Calculated properties

Formula, System, Theory, Remark, net number of Sc atoms deposited per unit area per cycle at 100 °C [atoms/nm²], net number of Sc atoms deposited per unit area per cycle at 200 °C [atoms/nm²], net number of Sc atoms deposited per unit area per cycle at 300 °C [atoms/nm²], net number of Sc atoms deposited per unit area per cycle at 400 °C [atoms/nm²]
"thermal ALD of ScSi on Sc/Si-terminated ScSi(010) (axes c < a < b) from Sc(Me-amd)Cp2, then SiH3Cl", "doses: 10 Pa for 2 s then 100 Pa for 10 s, with 5 s purges, Me-amd: N,N'-dimethylacetamidinate", a mean-field microkinetic model on optB88-vdW//rev-vdW-DF2 (worse than guessing on published processes), "this model missed its lab check; the model has no silicide that is richer in Si; the precursor already loosens a ligand as it lands; the model has no sink for the precursor's carbon, so any that stays limits growth; no growth of ScSi, with solid SiC favoured; that may be false, as this functional puts deposition too far uphill", 0.00, 0.00, 0.00, 0.00